Computed values

- amorphous InGaZnO4 (cooled at 3 K/ps), O atom (bonded to 1 In and 3 Zn; 3.79 Å from the defect) at an O vacancy (charge +2; the missing O was bonded to 1 In, 1 Ga and 2 Zn; nearest metals Zn at 2.1 Å, Zn at 2.2 Å, Ga at 2.2 Å, In at 2.3 Å and Ga at 2.9 Å): r2SCAN (remark: not checked against measurements; a learned potential made the glass; without the cell's charged background, about 0.2 eV higher per unit of positive charge; with the core hole its sign may differ) O 1s binding energy shift in the initial-state approximation, relative to the O mean in the pristine film 0.11 eV, initial-state O 1s core-level binding energy shift relative to the same atom in the defect-free structure -0.01 eV
- reaction Co(tmeda)* → Co(CH3N(CH3)CH2CHN(CH3)CH3)* + H* on Al/Co-terminated CoAl(110), tmeda: tetramethylethylenediamine: optB88-vdW//rev-vdW-DF2 (remark: this method puts whole depositions too far uphill) ΔEr (each adsorbed species calculated separately) 0.22 eV
- gas-phase EI fragmentation pathway Se(CF3)Cl + e⁻ → [SeCl]⁺ + CF3 + 2e⁻: r2SCAN-D4//ωB97X-D3(BJ) (remark: not checked against measurements) 0 K thermochemical threshold energy 11.61 eV
- Ir7 Sc4 Si6 (space group Im-3m), r2SCAN structure: PBEsol + Boltzmann transport with a constant mean free path (remark: not checked against measurements) transverse orbital magnetoresistance Δρ/ρ at Bλ = 100 T nm (averaged over three axes) 1.5 %, transverse orbital magnetoresistance Δρ/ρ at Bλ = 1000 T nm (averaged over three axes) 30 %, three-axis-averaged longitudinal orbital magnetoresistance at Bλ = 100 T·nm 0.83 %, three-axis-averaged longitudinal orbital magnetoresistance at Bλ = 1000 T·nm 15 %
- wurtzite GaN (space group P63mc), Cr on Ga's site, charge +1, spin 1, about C3v symmetry, nucleus: N with 1 Cr at 1.88 Å and 3 Ga at 1.99 Å, 1.88 Å from the atom with the most spin, mean of 4 alike: DD-PBE0 on HSE06 geometries isotropic ¹⁴N hfcc -4.13 MHz, dipolar hyperfine coupling T of ¹⁴N (A∥ = A_iso + 2T) -0.96 MHz, e²Qq/h (¹⁴N) 0.07 MHz, spin density integrated over the atom's Voronoi cell -0.018 electrons
- hafnium(IV) oxide (HfO2) (space group Pca21), vacancy on the hafnium sublattice (VHf), net spin 0 μB at charge -2 and 1 μB at charge -3, in a metastable form at charge -2: r2SCAN (remark: one charge is never the lowest (negative U)) mass-weighted displacement ΔQ between charge states -2 and -3 5.20 amu^½ Å, largest shift in atomic position between the relaxed -2 and -3 charge states 0.43 angstrom
- gaseous Ga(CH2Ph)Cl2, name: (benzyl)dichlorogallium: binary-encounter-Bethe (BEB) theory on Hartree-Fock orbitals with an ωB97M-V threshold (remark: not checked against measurements) total electron-impact ionization cross section at 70 eV 23.1 Å², total electron-impact ionization cross section at 100 eV 22.5 Å², total electron-impact ionization cross section at 200 eV 17.9 Å², total electron-impact ionization cross section at 500 eV 10.6 Å², total electron-impact ionization cross section at 1000 eV 6.52 Å²
- amorphous In-Ga-Zn oxide (In:Ga:Zn = 2:1:2), In atom (with a share of the trapped electrons; neighbours O at 2.04, 2.18 and 2.19 Å; nearest metal Zn at 2.56 Å; 1.87 Å from the defect) at an O vacancy (charge 0; the missing O was bonded to 2 In and 2 Zn; nearest metals Zn at 1.8 Å, In at 1.9 Å, Zn at 2.2 Å, In at 2.5 Å and In at 2.9 Å): LAK on r2SCAN geometries (remark: such values missed their lab check, which had only other elements; a learned potential made the glass; it may ionize in a larger cell) QCC C_Q for In-115 -308 MHz, quadrupolar asymmetry parameter ηQ 0.55
- methylated amorphous SiO2 (a model of SiOCH), with 2.8 Si-CH3 and 1.4 OH per nm², reaction acetone → C3H6O(CH3)* (in which the surface's Si-C bond parts, with what it took from the surface in brackets), 1.45 nm² cell, gas at 10 Pa: transition-state theory on ωB97M-V//r2SCAN+rVV10 (remark: r2SCAN+rVV10 missed its lab check on sticking probabilities; one patch of a glass that a learned potential made; the slab may have a lower form; with estimated vibrations) log10 of the site-normalised net rate (s⁻¹) at 150 °C, parallel reactions not considered -29.0, log10 of the site-normalised net rate (s⁻¹) at 250 °C, parallel reactions not considered -23.6, log10 of the site-normalised net rate (s⁻¹) at 350 °C, parallel reactions not considered -19.9, log10 of the site-normalised net rate (s⁻¹) at 450 °C, parallel reactions not considered -17.2
- a-In–Ga–Zn–O with cation ratio In:Ga:Zn = 3:1:2, Zn atom (neighbours O at 1.96, 1.96, 1.98 and 2.08 Å; nearest metal In at 2.88 Å; 2.36 Å from the defect) at interstitial H (charge +1; as a hydroxyl; nearest metals Zn at 2.3 Å, Zn at 2.4 Å, In at 2.6 Å, In at 2.6 Å and In at 2.8 Å): r2SCAN (remark: such values missed their lab check; a learned potential made the glass) QCC C_Q for Zn-67 -19.9 MHz, quadrupolar asymmetry parameter ηQ 0.69
- bare α-Al2O3(0001), reaction AlMe3 → AlMe2* + Me* (dissociative adsorption), 1.37 nm² cell: r2SCAN+rVV10 (remark: the path is probably at a poor site; charges from the smooth valence density) total Bader charge of the atoms that came from the gas (with the products adsorbed) 0.10 e
- Si0.5Ge0.5(100) with Si–OH and Ge–H on every dimer, alternating between the two sides of the row, etch step (*Ge)2(*GeH)Si(OH) + HCl(g) → (*Ge)2(*GeH)SiCl + H2O(g) (HCl replacing OH), at the Si that starts bonded to O at 1.66, Ge at 2.39, Ge at 2.39 and Ge at 2.46 Å, whose 1.66 Å bond breaks, 1.22 nm² cell: rev-vdW-DF2//r2SCAN+rVV10 (remark: r2SCAN+rVV10 missed its lab check on barriers; one random arrangement of the alloy) activation energy from the adsorbed state 0.69 eV, ETS (relative to separated reactants) 0.24 eV, reverse activation energy relative to the adsorbed products 0.89 eV